{"compound": "MoOBr4 adsorbed on Mo(110)", "method": "rev-vdW-DF2", "remark": "this method missed its lab check on binding energies; some starts fell apart, so it may be short-lived", "Gibbs adsorption energy within the harmonic approximation at 200 °C and 10 Pa [eV]": -5.13, "Gibbs adsorption energy within the harmonic approximation at 300 °C and 10 Pa [eV]": -4.85, "Gibbs adsorption energy within the harmonic approximation at 400 °C and 10 Pa [eV]": -4.57}
{"compound": "MoOCl4 adsorbed on Si-terminated tetragonal MoSi2(112)", "method": "rev-vdW-DF2", "remark": "this method missed its lab check on binding energies; the surface itself rearranges", "Gibbs adsorption energy within the harmonic approximation at 200 °C and 10 Pa [eV]": -1.57, "Gibbs adsorption energy within the harmonic approximation at 300 °C and 10 Pa [eV]": -1.31, "Gibbs adsorption energy within the harmonic approximation at 400 °C and 10 Pa [eV]": -1.04}